We ran GGA-PBEsol on AlCuGd in P6_3/mmc, #194 and found that its DOS near E_F (about ±0.2 eV) is 0.902 states/eV per atom, its spin polarization P close to the Fermi level is 3.44 % and its maximum atom-resolved spin moment is 6.977 μ_B.
When Ag2Ga2SSe3 in P3m1, #156 (cell parameters taken from In2Ga2SSe3) is calculated with optB88-vdW, the DOS near E_F (about ±0.2 eV) is 0.739 states/eV per atom.
We ran GGA-PBEsol on MnP-type NiSi (+1.6% equibiaxial strain in (001), other strain components zero) and found that its DOS near E_F (about ±0.2 eV) is 0.256 states/eV per atom, its energy relative to the unstrained structure is 7.784 meV per atom and its mean in-plane stress σ_∥ (positive = tensile) is 6.551 GPa.
We ran DFT-LDA on NiSi2 in Fm-3m and found that its DOS near E_F (about ±0.2 eV) is 0.290 states/eV per atom and its average Fermi velocity is 6.609 10⁵ m/s.